DFT results

short-circuited W(110)/Hf<sub>0.5</sub>Zr<sub>0.5</sub>O<sub>2</sub>(001)/W(110) capacitor with a polar Pca2_1 film, 8 cation planes thick, ordered alloy, bcc W strained to fit the film, abrupt single-domain model, polarization counted from cubic fluorite, with 1/2 O removed and 1/2 N added for each outermost cation at its top interface, polarized toward the top interface; LDA on r²SCAN+rVV10 geometries (remark: the same calculation in HSE06 missed its lab check); n-type SBH (polarization away from the interface) 1.22 eV; n-type SBH (polarization into the interface) 0.95 eV; E<sub>F</sub> − E<sub>V</sub> at the interface that the polarisation points away from 2.77 eV; hole barrier height for polarization directed toward the interface 3.04 eV